r2SCAN+D3(BJ)-ATM gives Mg substituting for Na in double perovskite RuLa₂NaO₆ (site fraction 1/4) (remark: not the ground state) a substitutional energy of -2.05 eV.
r2SCAN+SOC gives a neutral As vacancy in Sc3CAs (Cmcm) (30-atom cell) a density of states N(E) averaged over approximately EF ± 0.4 eV of 0.737 states/eV per atom.
DFT-PBEsol gives Cu₄Ni₅Co (P4/mmm, no. 123) a c13 of 174.3 GPa, a c33 of 266.1 GPa, a c44 of 123.9 GPa, a highest spin moment of any atom of 1.703 μ_B, a VRH Poisson's ratio of 0.321 and a longitudinal wave velocity of the polycrystalline aggregate of 5.803 km/s.
AM05 gives Sn substituting for Al (next to 8 Al, 2 Cu and 2 Ti) in Al₉CuAgTi (P4mm, no. 99) (site fraction 1/36) a density of states N(E) averaged over approximately EF ± 0.4 eV of 0.382 states/eV per atom.
BLYP predicts that ordered Zn₀.₆₂₅Cd₀.₃₇₅S (Cm, no. 8) (remark: doubtful: it includes the strain energy of another functional's geometry) has a formation enthalpy of -0.79 eV atom⁻¹.
BLYP gives the (0 1 0) surface of NiPtCo₄Fe₄ (Amm2, no. 38) (film thickness 7.2 Å) (remark: doubtful: it includes the strain energy of another functional's geometry) a surface energy σ of 1.93 J m-2.
hybrid DFT (HSE06) gives the (101̄0) surface of Au₄Y₂Mg₃ (P3̄m1, no. 164) (film thickness 8.2 Å) a calculated band gap Eg of 0.00 eV.
DFT-PBEsol gives Pd substituting for Cu in Cu₂B₂S₃Se (C2, no. 5) (site fraction 1/8) (remark: doubtful) a total magnetic moment per cell of 0.096 μ_B and a highest spin moment of any atom of 0.032 μ_B.
PET-OMAD-S (machine-learned potential) gives Ca4Zn2N2BiSb (I4/mmm) an arithmetic mean of the Voigt and Reuss shear moduli of 52.88 GPa, a Young's modulus (Voigt–Reuss–Hill average) of 126.4 GPa, a Γ-point frequency of the computational cell's topmost phonon branch of 446.0 cm^-1, a Ca₂ZnNSb–Ca₂ZnNBi mixing energy (P4/mmm endmembers as reference) of 0.775 meV atom⁻¹, a VRH Poisson's ratio of 0.195 and a longitudinal wave velocity of the polycrystalline aggregate of 5.042 km/s.
DFT (r2SCAN) gives Pb substituting for In (site 2 of 2) in AlIn₃As₂Sb₂ (Amm2, no. 38) (site fraction 1/12) an a of 4.395 Å, a b of 8.904 Å, a unit-cell edge length c of 12.52 Å, a mean dopant-site bond length (CN = 4) of 2.871 Å and a relative change in volume per atom of 1.325 %.
MACE-MPA-0+D3(BJ) (machine-learned potential) predicts that Ga₃AlZn₂Se₈ (R3̄m, no. 166) has a compression modulus of 78 GPa.
DFT (r2SCAN) predicts that CaKBrI₂ (P2₁/m, no. 11) has a formation enthalpy of -2.04 eV atom⁻¹.
DFT (r2SCAN) predicts that a sheet of InGa3Se3S has an E_vac − E_VBM of 6.19 eV.
In the lab, InAgO2 (R-3m) shows a band gap of 2.0 eV. DSH gives delafossite InAgO₂ (R3̄m, no. 166) a calculated largest spacing between adjacent energy levels near the Fermi level of 2.324 eV and a calculated gap between the highest occupied and lowest unoccupied levels of 2.324 eV.
DFT-PBEsol predicts that the (10-10) surface of Mn2ZnC (P63/mmc) (9.7 Å film) has a surface energy σ of 2.55 J m-2.
DFT (LDA) predicts that the (1 0 0) surface of MgSbSe₂I (C2/m, no. 12) (film thickness 13.2 Å) has an E_vac − E_VBM of 5.62 eV.